First-principles data

Calculations on monoclinic Hf2AlSi (space group P21/m) with DFT-r2SCAN yield a product of resistivity and electron mean free path along the least favourable axis of 26.1 ×10⁻¹⁶ Ω m². Calculations on LaY2Mg3Ir2Pt (space group Amm2) with DFT-r2SCAN yield a product of resistivity and electron mean free path along the least favourable axis of 37.4 ×10⁻¹⁶ Ω m². With DFT-r2SCAN, we obtain for orthorhombic La2ZnSi (space group Imm2) a product of resistivity and electron mean free path along the least favourable axis of 25.8 ×10⁻¹⁶ Ω m². Calculations on La2RhPt3Ge4 (space group P-4m2) with DFT-r2SCAN yield a product of resistivity and electron mean free path along the least favourable axis of 75.1 ×10⁻¹⁶ Ω m² and a transport spin polarization Pt of 8 %. With DFT-r2SCAN, we obtain for rhombohedral Ba3SrMg8 (space group R3m) a product of resistivity and electron mean free path along the least favourable axis of 22.2 ×10⁻¹⁶ Ω m². With DFT-r2SCAN, we obtain for tetragonal LaMgCoGe2 (space group I-4m2) a product of resistivity and electron mean free path along the least favourable axis of 52.8 ×10⁻¹⁶ Ω m². Calculations on YPd4Zn8 (space group I4/mmm) with DFT-r2SCAN yield a product of resistivity and electron mean free path along the least favourable axis of 17.7 ×10⁻¹⁶ Ω m². Calculations on Y3Pd7Ga4 (space group C2/m) with DFT-r2SCAN yield a product of resistivity and electron mean free path along the least favourable axis of 32.2 ×10⁻¹⁶ Ω m². With DFT-r2SCAN, we obtain for Pt7InBi2P2 (space group I4/mmm) a product of resistivity and electron mean free path along the least favourable axis of 59.7 ×10⁻¹⁶ Ω m². With DFT-r2SCAN, we obtain for hexagonal Mg4IrPdGe2 (space group P-6m2) a product of resistivity and electron mean free path along the least favourable axis of 832 ×10⁻¹⁶ Ω m². With DFT-r2SCAN, we obtain for monoclinic La8IrZn2 (space group C2/m) a product of resistivity and electron mean free path along the least favourable axis of 38.5 ×10⁻¹⁶ Ω m². Calculations on hexagonal LaNi3Al2 (space group P6/mmm) with DFT-r2SCAN yield a product of resistivity and electron mean free path along the least favourable axis of 19.1 ×10⁻¹⁶ Ω m². With DFT-r2SCAN, we obtain for tetragonal Sc2MgNb (space group P4/mmm) a product of resistivity and electron mean free path along the least favourable axis of 15.5 ×10⁻¹⁶ Ω m². With DFT-r2SCAN, we obtain for HfZr3Sb2 (space group P-4m2) a product of resistivity and electron mean free path along the least favourable axis of 36.8 ×10⁻¹⁶ Ω m². Calculations on Mg3CuZn2 (space group Cmcm) with DFT-r2SCAN yield a product of resistivity and electron mean free path along the least favourable axis of 15.5 ×10⁻¹⁶ Ω m². With DFT-r2SCAN, we obtain for La3Pt3Al8 (space group C2/m) a product of resistivity and electron mean free path along the least favourable axis of 43.7 ×10⁻¹⁶ Ω m². With DFT-r2SCAN, we obtain for monoclinic Hf2ZrAu6 (space group C2/m) a product of resistivity and electron mean free path along the least favourable axis of 25.4 ×10⁻¹⁶ Ω m². With DFT-r2SCAN, we obtain for tetragonal La3AuIn2 (space group P4/mmm) a product of resistivity and electron mean free path along the least favourable axis of 20.2 ×10⁻¹⁶ Ω m² and a transport spin polarization Pt of -11 %. Calculations on monoclinic CrCo3As4 (space group Pm) with DFT-r2SCAN yield a product of resistivity and electron mean free path along the least favourable axis of 94.3 ×10⁻¹⁶ Ω m². With DFT-r2SCAN, we obtain for orthorhombic V6CrAl (space group Amm2) a product of resistivity and electron mean free path along the least favourable axis of 18.0 ×10⁻¹⁶ Ω m². With DFT-r2SCAN, we obtain for monoclinic NpFe2Ge2 (space group C2/m) a product of resistivity and electron mean free path along the least favourable axis of 37.7 ×10⁻¹⁶ Ω m². With DFT-r2SCAN, we obtain for tetragonal Pt5CuZn4 (space group P4/mmm) a product of resistivity and electron mean free path along the least favourable axis of 10.6 ×10⁻¹⁶ Ω m². With DFT-r2SCAN, we obtain for hexagonal TiCuZn (space group P-6m2) a product of resistivity and electron mean free path along the least favourable axis of 28.6 ×10⁻¹⁶ Ω m². Calculations on hexagonal YRhSb (space group P-62m) with DFT-r2SCAN yield a product of resistivity and electron mean free path along the least favourable axis of 36.6 ×10⁻¹⁶ Ω m².